First-principles data

Compound & Symmetry & System & Functional & Remark & Binding energy of the solute–vacancy pair (positive values mean binding) [eV] \\
\hline
Ta2N & P-31m & In migration by the vacancy mechanism, on Ta's site, paired with a vacancy of Ta & optB86b-vdW on r2SCAN geometries & not checked against measurements & 0.47 \\
hexagonal WC & P$\bar{6}$m2 & vacancy-assisted Ta migration, substitutional on the W site, paired with V_W & optB86b-vdW on r2SCAN geometries & not checked against measurements & 0.25 \\
hexagonal Ti$_5$Si$_3$ & P6$_3$/mcm & vacancy-assisted Cr migration, substitutional on the Ti site, paired with V_Ti & PBEsol on r2SCAN geometries & not checked against measurements & 0.03 \\
hexagonal MoC & P$\bar{6}$m2 & vacancy-assisted Mg migration, substitutional on the Mo site, paired with V_Mo & r2SCAN & not checked against measurements & 0.51 \\
cubic ZrC & Fm$\bar{3}$m & vacancy-assisted Na migration, substitutional on the Zr site, paired with V_Zr & RPBE on r2SCAN geometries & not checked against measurements & 3.00 \\
cubic AlSc & Pm$\bar{3}$m & vacancy-assisted Ta migration, substitutional on the Sc site, paired with V_Sc & RPBE on r2SCAN geometries & not checked against measurements & 0.20 \\
orthorhombic ZrSi$_2$ & Cmcm & vacancy-assisted Pt migration, substitutional on the Si site, bound to V_Si, lattice parameters c < a < b & PBEsol on r2SCAN geometries & not checked against measurements & -0.25 \\
cubic TaC & Fm$\bar{3}$m & vacancy-assisted Sn migration, substitutional on the Ta site, paired with V_Ta & optB86b-vdW on r2SCAN geometries & not checked against measurements & 0.11 \\
trigonal V$_2$N & P$\bar{3}$1m & vacancy-assisted Ag migration, on the V sublattice, in a pair with one V vacancy & r2SCAN & not checked against measurements & 0.58 \\
tetragonal Nb$_4$N$_3$ & I4/mmm & vacancy-assisted Li migration, substitutional on the Nb site, paired with V_Nb & r2SCAN & not checked against measurements & 0.01 \\
hexagonal AlTi$_2$C & P6$_3$/mmc & vacancy-assisted Pd migration, substitutional on the Al site, paired with V_Al & r2SCAN & not checked against measurements & 0.17 \\
tetragonal Al$_3$Ru$_2$ & I4/mmm & vacancy-assisted Co migration, substitutional on the Al site, paired with V_Al & PBEsol on r2SCAN geometries & not checked against measurements & 0.19 \\